## PbHf(BO$_{3}$)$_{2}$ (R$\bar{3}$)
r2SCAN results
volume: 12.3 Å³ per atom